Computed values

Q: What does vdW-DF-cx give for t-ZrO2 (under biaxial strain of +2% in the (001) plane, other dimensions fixed)?
A: The elastic strain energy is 15.52 meV atom⁻¹ and the average in-plane stress (σxx + σyy)/2 (tensile > 0) is 10.81 GPa.